Calculated properties

crystal, space group, system, theory, remark, result, measured
beta-Ga2O3, -, "(100) surface, 6.0-Å-thick slab", PBE+D4, doubtful: it includes the strain energy of another functional's geometry, surface formation energy 0.79 J m-2, -
beta-Si3N4, P63/m, "neutral N vacancy (site 2 of 2), 28-atom cell", DFT (PBEsol), doubtful, total magnetic moment per cell 0.277 μ_B; largest local magnetic moment (spin contribution) 0.040 μ_B, -
AlB3P4, P-43m, -, DFT (PBEsol), -, lattice constant a 4.786 Å, -
L12 TiZn3, -, "(111) surface, 6.7-Å-thick slab", DFT (PBE), -, E_vac − EF 3.94 eV, -
Sn2Ge2Se3Te, Pm, -, rev-vdW-DF2, -, mh* (harmonic average over directions) 0.275 m0, -
InAl3N4, P3m1, "(11-20) surface, 4.8 Å film", DFT-LDA, -, ionization energy 5.49 eV, -
orthorhombic ordered Mg0.5Zn0.5Te, Pmc21, "(110) surface, 11.6-Å-thick slab", HSE06@PBE, -, ionization energy 6.00 eV, -
Hf2ZrTiS8, P2/m, "sheet, 1 layer", PBE+D3(BJ), -, ΔHf -1.51 eV atom⁻¹, -
triclinic ordered Sn0.25Si1.25Ge0.5C, P1, "neutral antisite Sn on the Si sublattice (site 1 of 5), 24-atom host supercell, chemical potentials taken from the elemental phases", DFT (PBEsol), -, ΔEf 0.59 eV, -
InSbSTe2, R3m, "sheet, 1 layer", PBE+D3(BJ), doubtful, ionization energy 5.45 eV, -
tetragonal AgCl5Li4, I4/mmm, "Se atom occupying a Cl lattice site (next to 1 Ag and 5 Li), doped with 10% selenium", HSE06 hybrid DFT, -, calculated electronic gap between occupied and empty levels 0.000 eV; total magnetic moment per cell 0.998 μ_B; largest local magnetic moment (spin contribution) 0.374 μ_B, -
Al2SnO5, Cmcm, -, DFT-LDA, -, effective mass of electrons 0.38 m0, -
hexagonal Be3O4Sr, P-62c, "neutral O vacancy (3-fold site), periodic cell with 48 atoms", DFT (PBE), -, average outward breathing displacement of the defect's nearest neighbours -0.007 Å; greatest distance moved by any host atom 0.082 Å, -
Pb2GeSi3C6, P31m, -, DFT (PBEsol), -, volume 12.9 Å³ per atom, -
L12 Pd3Pt, Pm-3m, -, DFT (PBEsol), -, lattice constant a 3.881 Å, -
rhombohedral ordered Si0.5Ge0.5, R-3m, "P atom occupying a Ge lattice site (next to 4 Ge), sublattice concentration 1/16", MS2, -, calculated largest gap near EF 0.488 eV; calculated electronic gap between occupied and empty levels 0.000 eV, "Si0.5Ge0.5 (alloy, amorphous): optical gap = 1.43 eV (film, hydrogenated a-Si,Ge:H, about 50 at.% Ge, magnetron sputtered, Tauc plot)"